We ran r2SCAN+rVV10 on LiRaLaCl6 (P3) (remark: without LO-TO splitting) and found that its highest optical phonon frequency at Γ is 238 cm^-1. When Cs4(N3)(OCN)3 (Pm) is calculated with HSE06 hybrid DFT, the calculated lowest direct bandgap is 5.39 eV. When PdPt4PbGe (P4/mmm) is calculated with r2SCAN meta-GGA, the net magnetization is 0.00 μB/atom. When MgTiB4 (Immm) is calculated with r2SCAN meta-GGA, the average volume per atom is 9.0 A^3/atom. When PtBiH (P63/mmc) is calculated with the learned potential PET-MAD, at its own relaxed structure and not DFT's, the MLIP-relaxed volume is 18.54 A^3/atom, the MLIP formation energy (MLIP-relaxed structures) is 0.144 eV/atom and the ΔE_MLIP vs. competing phases (all phases MLIP-relaxed) is 330 meV atom⁻¹. We ran r2SCAN meta-GGA on HgNbO3 (P2_1/c) and found that its ΔHf is -2.10 eV/atom. We ran r2SCAN+D4 on WO2Cl2 (Imm2) and found that its calculated density is 4.57 g/cm^3 and its decomposition energy ΔEd (compound minus competing phases) is 8 meV atom⁻¹. Experiment gives WO2Cl2 (orthorhombic) a density of 4.67 g/cm³ (298 K). We ran r2SCAN meta-GGA on RbF (F-43m) and found that its Fröhlich polaron coupling constant αe of conduction-band electrons is 4.61, its Eb of the large electron polaron is 164.3 meV, its Fröhlich polaron coupling constant αh of valence-band holes is 20.04, its mean LO-phonon energy ELO is 33 meV, its high-frequency dielectric constant ε∞ used in the polaron model is 1.77 and its static dielectric constant ε0 in the Fröhlich polaron model is 3.7.